* TaVGa (Imma), +1% biaxial strain in the (100) plane, other dimensions held: PBEsol lowest Γ-point phonon frequency excluding acoustic modes (imaginary reported as negative) 102.5 1/cm
* Ti2Co (I4/mcm): HSE06 (remark: without LO-TO splitting) highest optical phonon frequency at Γ 295 1/cm